Computed values

4H-carborundum, Fe_Si defect, polytype 4H, h-type Si site, defect charge -1, unpaired electrons: 5, carrier scattering omitted, 1E20 defects/cm3, temperature 300 K, relaxation-time approx. by PBEsol (partly with r2SCAN force constants) + T-matrix and Boltzmann transport (remark: the same calculation in r2SCAN missed its lab check on dopants that give free carriers; the defect's scattering is probably a little low; leaves out scattering by the defect's spin or reorientation) → frequency at which the cumulative κ_L reaches 50% of its total 3.1 THz, phonon mean free path at 50% cumulative thermal conductivity 1300 nm